First-principles data

compound  space group  functional  me* along b [m0]  electron effective mass along the a axis [m0]
C11H12O7S  P21/m  r²SCAN+rVV10  1.4  1.8